First-principles data

formula & case & functional & remark & scatter (1σ) of the core-level O 1s binding-energy shift (over 23 sites) [eV] \\
\hline
amorphous InGaZnO4 with a low mass density of 4.75 g cm⁻³ & O atom (of those within 4 Å) whose 1s level changes most at an O vacancy holding one H (charge +1) & HSE06 ΔSCF on r2SCAN geometries & not checked against measurements; a learned potential made the glass; some sites include a lasting rearrangement of the glass & 0.37 \\